compound & case & functional & remark & result \\
\hline
non-crystalline SiO2 with 4.1 surface OH groups per square nanometer & reaction O-H* + Mo(NtBu)2(NMe2)2 → O-Mo(NtBu)2(NMe2)* + HNMe2 (Mo(NtBu)2(NMe2)2 = bis(tert-butylimido)bis(dimethylamido)molybdenum) at a full inhibitor layer of bis(dimethylamino)dimethylsilane (bound by SiMe2(NMe2)2 + H* → SiC4H12N* + C2H7N; 2.1 per nm²), lateral cell area 1.45 nm², under 10 Pa of gas & transition-state theory on optB88-vdW//r²SCAN+rVV10 & not checked against measurements; from a constrained structure, not a true saddle; one patch of a glass that a learned potential made; the slab has a lower form; with estimated vibrations & log10 of the site-normalized net reaction rate in s⁻¹ at 150 °C, with competing channels neglected -6.6; log10 of the site-normalized net reaction rate in s⁻¹ at 250 °C, with competing channels neglected -6.9; log10 of the site-normalized net reaction rate in s⁻¹ at 350 °C, with competing channels neglected -7.1 \\
amorphous Si3N4 surface with 4.3 NH2 nm⁻² and 4.3 NH nm⁻² & reaction N-H* + AlMe3 → N-AlMe2* + CH4 (AlMe3 = trimethylaluminium), lateral cell area 1.16 nm², under 10 Pa of gas & transition-state theory on rev-vdW-DF2//r²SCAN+rVV10 & this method missed its lab check on sticking probabilities; its edge-sharing tetrahedra may be unusually reactive; one patch of a glass that a learned potential made; the slab has a lower form & log10 of the site-normalized net reaction rate in s⁻¹ at 150 °C, with competing channels neglected 2.4; log10 of the site-normalized net reaction rate in s⁻¹ at 250 °C, with competing channels neglected 2.8; log10 of the site-normalized net reaction rate in s⁻¹ at 350 °C, with competing channels neglected 2.0; log10 of the site-normalized net reaction rate in s⁻¹ at 450 °C, with competing channels neglected 1.5 \\